Task: estimate the r2SCAN+U result for Pr2CoGaO6 (space group R-3) (temperature: 300).
Answer: r²SCAN+U Boltzmann transport lattice thermal conductivity κ$_{lat}$ along [001] at room temperature 3.76 W m⁻¹ K⁻¹